Simulation summary

molybdenum cluster containing 3 atoms on alpha-cristobalite SiO2(101), single silanol density 4.9 per nm², lowest-lying isomer found, unreacted with the support | r2SCAN+rVV10 (remark: this method missed its lab check; rests on an intact structure that is metastable against reacting with the surface; the flat form isn't level) | energy per atom to break the cluster up completely into isolated adatoms on the surface: 1.57 eV | per-atom energy with the bulk metal as zero: 4.04 eV | cohesive energy per atom of the adsorbed cluster, including its bonding to the surface, vs. free atoms (positive = bound): 1.95 eV
Cu_3 on clean Ti-terminated TiN(111), lowest-lying isomer found, unreacted with the support | PBEsol (remark: the same calculation in r2SCAN+rVV10 missed its lab check; the program warned about an electronic state; the slab's magnetism may be an artefact) | energy per atom to break the cluster up completely into isolated adatoms on the surface: 0.20 eV | E_detach (one atom to an isolated adatom): 0.38 eV
2-atom Ti cluster on H-passivated Si(111) with one H per surface Si atom, lowest energy found, reactions with the surface allowed | r2SCAN+rVV10 (remark: this method missed its lab check; it reacts with the surface, and a lower structure may well be missing) | energy per atom to break the cluster up completely into isolated adatoms on the surface: 1.05 eV | per-atom energy with the bulk metal as zero: 1.39 eV | cohesive energy per atom of the adsorbed cluster, including its bonding to the surface, vs. free atoms (positive = bound): 3.49 eV
In5 cluster on freestanding monolayer MoS2 with one in 16 top S atoms missing, lowest-lying isomer found, unreacted with the support | r2SCAN+rVV10 (remark: this method missed its lab check; each separated part has a vacancy of its own; the flat form isn't level) | energy per atom to break the cluster up completely into isolated adatoms on the surface: -0.36 eV | E_detach (one atom to an isolated adatom): -0.69 eV | energy required to break up into separate 3- and 2-atom clusters on the surface: -0.71 eV